DFT results

With PBEsol, we obtain for the (010) surface of MnP-type PtGe (Pnma) (5.5 Å film) a mean distance to the nearest neighbour of 2.461 Å, a distance between the film's outermost nuclei of 3.711 Å and a shortest distance between two atoms of 2.439 Å.
Calculations on a (100) slab of orthorhombic SrSnO3 (Pnma, No. 62) (8.7 Å thick film) with PBE yield a mean distance to the nearest neighbour of 2.131 Å, a distance between the film's outermost nuclei of 7.931 Å and a shortest distance between two atoms of 1.967 Å.
With PBE, we obtain for a (110) slab of L21 Co2FeSi (6.0 Å thick film) a mean distance to the nearest neighbour of 2.387 Å, a distance between the film's outermost nuclei of 4.070 Å and a shortest distance between two atoms of 2.339 Å.
With LDA, we obtain for a (0001) slab of hexagonal Tl3Pb (P6_3/mmc, No. 194) (8.4 Å thick film) a mean distance to the nearest neighbour of 3.297 Å, a distance between the film's outermost nuclei of 5.490 Å and a shortest distance between two atoms of 3.209 Å.
Calculations on a (11-20) slab of L11 PtAg (R-3m, No. 166) (6.9 Å thick film) with PBEsol yield a mean distance to the nearest neighbour of 2.683 Å, a distance between the film's outermost nuclei of 5.662 Å and a shortest distance between two atoms of 2.575 Å.
With rev-vdW-DF2, we obtain for a two-dimensional (2D) nanosheet of monoclinic Hf3S2Se2Te2 (C2/m, No. 12) (1-layer slab) a mean distance to the nearest neighbour of 2.653 Å, a height between the outermost atoms of 3.809 Å, a lattice constant a of 3.776 Å and a lattice constant b of 19.53 Å.
With PBEsol, we obtain for a (001) slab of tetragonal Nb4CrN5 (I4/mmm, No. 139) (11.0 Å thick film) (remark: not the ground state) a mean distance to the nearest neighbour of 2.124 Å, a distance between the film's outermost nuclei of 9.040 Å and a shortest distance between two atoms of 2.054 Å.
Calculations on a two-dimensional (2D) nanosheet of monoclinic ordered Hf0.5Zr0.5SeTe (Pm, No. 6) (1-layer slab) with PBE+D3(BJ) yield a mean distance to the nearest neighbour of 2.738 Å, a height between the outermost atoms of 3.391 Å, a lattice constant a of 3.821 Å and a lattice constant b of 6.612 Å.
With PBEsol, we obtain for a (11-20) slab of hexagonal CoAg (P-6m2, No. 187) (4.0 Å thick film) a mean distance to the nearest neighbour of 2.433 Å, a distance between the film's outermost nuclei of 2.882 Å and a shortest distance between two atoms of 2.081 Å.
Calculations on a two-dimensional (2D) nanosheet of Si4H (outermost H replaced by Cl) with PBEsol yield a mean distance to the nearest neighbour of 2.235 Å, a height between the outermost atoms of 14.29 Å and a distance from a replaced site to the nearest atom of the rest of the film of 2.063 Å.
Calculations on the (001) surface of RuCoAl (Cmcm) (10.6 Å film) with PBEsol yield a mean distance to the nearest neighbour of 2.424 Å, a distance between the film's outermost nuclei of 8.964 Å and a shortest distance between two atoms of 2.326 Å.
Calculations on a two-dimensional (2D) nanosheet of hexagonal HfTe2 (P6_3mc, No. 186) (3L) with PBE+D3(BJ) yield a mean distance to the nearest neighbour of 2.874 Å, a height between the outermost atoms of 17.10 Å and a mean spacing of the layers of 6.750 Å.